DFT results

- Co4Zn3Ga7 [P63/mmc], (11-20) surface: r²SCAN+rVV10 work function φ 4.25 eV
- CsCa3O [P4/nmm], (001) surface: r²SCAN work function φ 1.94 eV
- Hf2ZrN [Cmmm], (110) surface: r²SCAN work function φ 3.67 eV
- (115)-oriented tetragonal Zr7AgGa2 surface [P4/mmm]: r²SCAN work function φ 3.99 eV
- (001)-oriented monoclinic K3Cu2Au11 surface [P21/m]: GGA-PBEsol work function φ 1.50 eV
- (10-11)-oriented hexagonal Ta4Fe3 surface [P6/mmm]: r²SCAN work function φ 3.74 eV
- (100)-oriented cubic BaPdAl surface [P213]: r²SCAN work function φ 3.01 eV
- (11-20)-oriented delta-Pd2Al3 surface: r²SCAN work function φ 4.77 eV